Within optB88-vdW, a Nb3WMo2(010) slab (space group Cm, no. 8) (8.0 Å thick) (remark: doubtful: it includes the strain energy of another functional's geometry) is found to have a specific surface energy of 3.2 J/m².
Within v2-sregTM, NbVMn2 (space group P4/mmm, no. 123) is found to have a density of states within about 0.4 eV of the Fermi energy of 0.458 states/eV per atom.